{"formula": "monoclinic Cu3AuAg2Zn8", "sg": "Pm", "case": "at 10 GPa", "xc": "r2SCAN+rVV10", "remark": "doubtful: the cell's symmetry or starting geometry may have kept it from a lower structure", "near-Fermi-level density of states (DOS, window half-width ≈ 0.4 eV) [states/eV per atom]": 0.208}
{"formula": "tetragonal Ba2SrTlO", "sg": "P4/mmm", "xc": "MS-PBEl", "atomic volume [Å^3/atom]": 32.3}
{"formula": "trigonal In3Al3P4As2", "sg": "P3m1", "case": "+3% biaxial strain in the (0001) plane, other dimensions held", "xc": "DD-r2SCANH", "theoretical min. direct gap [eV]": 1.658}
{"formula": "monoclinic AgNiI4", "sg": "C2", "case": "+4.5% shear strain between [010] and [100]", "xc": "GGA-PBEsol", "net magnetization [μB/atom]": 0.00}
{"formula": "Si2HfVN4", "sg": "R3m", "xc": "GGA-PBEsol", "ρ [g/cm^3]": 7.787, "avg. NN distance r_NN [Å]": 1.959, "lattice parameter along the a axis [Å]": 2.853, "c lattice constant [Å]": 31.01, "Si-site bond length averaged over the 6 nearest neighbours [Å]": 1.966}
{"formula": "BaGa6", "sg": "Cmcm", "xc": "GGA-PBEsol", "formation energy [eV/atom]": -0.30}
{"formula": "Hf2C", "sg": "Pnma", "xc": "r²SCAN", "atomic volume [Å^3/atom]": 16.3}
{"formula": "orthorhombic TiPd3Au2", "sg": "Cmmm", "xc": "PET-OMat-S (machine-learned potential)", "formation energy [eV/atom]": -0.46}
{"formula": "Ba2Pt3CuSn4", "sg": "P-4m2", "xc": "r²SCAN", "formation energy [eV/atom]": -0.75}
{"formula": "MoNi3Ag4", "sg": "R3m", "xc": "N12", "near-Fermi-level density of states (DOS, window half-width ≈ 0.2 eV) [states/eV per atom]": 0.935, "spin polarization ratio near the Fermi energy [%]": -27.88, "maximum site-projected spin moment [μ_B]": 0.441}
{"formula": "rhombohedral GaSiSbN4", "sg": "R3", "xc": "DD-RSH-CAM", "theoretical E_gap [eV]": 3.54}
{"formula": "AgAu2PdIn2", "sg": "P3m1", "xc": "GGA-PBEsol", "atomic volume [Å^3/atom]": 17.7}
{"formula": "Pb4H6Cl10Si4", "sg": "P-1", "case": "at 1.5 GPa", "xc": "GLLB-SC", "theoretical min. direct gap [eV]": 3.341}
{"formula": "rhombohedral Zn4Hg3Se3Te4", "sg": "R3m", "case": "-1% biaxial strain in the (0001) plane", "xc": "SevenNet-0 (machine-learned potential)", "atomic volume [Å^3/atom]": 29.4}
{"formula": "monoclinic HfV2SnS8", "sg": "P2/m", "case": "spins alternating (001) planes", "xc": "rev-vdW-DF2", "net magnetization [μB/atom]": 0.01}
{"formula": "C5Cl2BrI2N", "sg": "P21/c", "xc": "PBEsol+D3(BJ)", "theoretical E_gap [eV]": 2.35}
{"formula": "orthorhombic WVS4", "sg": "Cmm2", "case": "on the lattice of WMoS4", "xc": "PBEsol+DMFT", "largest screened d-shell local moment in the paramagnetic phase [μ_B]": 0.296, "largest instantaneous d-shell moment m_inst [μ_B]": 1.799, "mass enhancement m*/m": 1.220}
{"formula": "triclinic C7H5I2NO2", "sg": "P-1", "xc": "r²SCAN", "remark": "doubtful", "electron band mass [m0]": 7.02}
{"formula": "orthorhombic Li5NI2", "sg": "Immm", "xc": "TASK", "remark": "doubtful", "m_h* (harmonic average over directions) [m0]": 4.500}
{"formula": "Ni3Ag3Ga2", "sg": "Pmmm", "case": "on the lattice of Ni3Cu3Ga2", "xc": "GGA-PBEsol", "bulk modulus K [GPa]": 344}
{"formula": "cubic LuF3", "sg": "Pm-3m", "case": "-1.2% uniaxial strain along [001]", "xc": "GGA-PBEsol", "atomic volume [Å^3/atom]": 19.2}
{"formula": "IrCoNi2Al4", "sg": "Pmm2", "xc": "GGA-PBEsol", "near-Fermi-level density of states (DOS, window half-width ≈ 0.4 eV) [states/eV per atom]": 0.470}
{"formula": "Y4CNS2", "sg": "P2/m", "xc": "MGGAC", "near-Fermi-level density of states (DOS, window half-width ≈ 0.2 eV) [states/eV per atom]": 0.207}
{"formula": "cubic NaAu3TiTe4", "sg": "P-43m", "xc": "SevenNet-0 (machine-learned potential)", "remark": "without LO-TO splitting", "ω_max(Γ) [cm-1]": 188}